Computed values

alpha-Al₂O₃ (R3̄c), N_O-Cuᵢ pair, charge +3, spin 3/2, about C1 symmetry, nucleus: Cu with 5 O at 1.91 to 1.98 Å, 1 N at 1.93 Å and 1 Al at 2.28 Å, part of the defect, 1.93 Å from the atom with the most spin by PBEsol on HSE06 geometries (remark: transition-metal guests' couplings missed their lab check; much of the isotropic part may be the PAW potential's error; the orbital term is left out, and may be large) → isotropic ⁶³Cu hyperfine coupling a -108 MHz